DFT results

## PrNi2P2 in I4/mmm
r2SCAN results
mean Bader basin volume (Pr): 18.1 Å³
mean Bader basin volume (Ni): 11.6 Å³
mean Bader basin volume (P): 16.9 Å³

## LaLuO3 in R-3c
r2SCAN results
mean Bader basin volume (La): 19.4 Å³
mean Bader basin volume (Lu): 11.4 Å³
mean Bader basin volume (O): 14.3 Å³

## Cs2KCeBr6 in Fm-3m
r2SCAN+U results
mean Bader basin volume (Cs): 47.0 Å³
mean Bader basin volume (K): 20.0 Å³
mean Bader basin volume (Ce): 20.5 Å³
mean Bader basin volume (Br): 47.6 Å³

## C12H13F3N2O5 in P1
r2SCAN+rVV10 results
mean Bader basin volume (C): 8.5 Å³
mean Bader basin volume (H): 4.5 Å³
mean Bader basin volume (O): 16.0 Å³
mean Bader basin volume (N): 12.6 Å³
mean Bader basin volume (F): 14.9 Å³

## MnSbSe4 in P2/m
r2SCAN+rVV10 results
mean Bader basin volume (Mn): 10.6 Å³
mean Bader basin volume (Sb): 19.0 Å³
mean Bader basin volume (Se): 28.1 Å³

## Tm2Zn17 in P63/mmc
r2SCAN results
mean Bader basin volume (Tm): 16.6 Å³
mean Bader basin volume (Zn): 15.1 Å³

## Sc7Cu2Se2 in Imm2
r2SCAN results
mean Bader basin volume (Sc): 14.3 Å³
mean Bader basin volume (Cu): 31.7 Å³
mean Bader basin volume (Se): 29.6 Å³

## C30H34O2 in P-1
r2SCAN+rVV10 results
mean Bader basin volume (C): 9.6 Å³
mean Bader basin volume (H): 6.7 Å³
mean Bader basin volume (O): 17.4 Å³

## AgMg(SO4)2 in C2/m
r2SCAN results
mean Bader basin volume (Ag): 15.9 Å³
mean Bader basin volume (Mg): 4.7 Å³
mean Bader basin volume (S): 3.5 Å³
mean Bader basin volume (O): 14.8 Å³

## Sr5Pt2Ag in I4/mcm
r2SCAN results
mean Bader basin volume (Sr): 24.2 Å³
mean Bader basin volume (Pt): 39.7 Å³
mean Bader basin volume (Ag): 56.7 Å³

## La3Bi in Pm-3m
r2SCAN+rVV10 results
mean Bader basin volume (La): 28.7 Å³
mean Bader basin volume (Bi): 41.2 Å³

## LaNiPdGa in P-6m2
r2SCAN results
mean Bader basin volume (La): 22.6 Å³
mean Bader basin volume (Ni): 16.6 Å³
mean Bader basin volume (Pd): 21.3 Å³
mean Bader basin volume (Ga): 17.6 Å³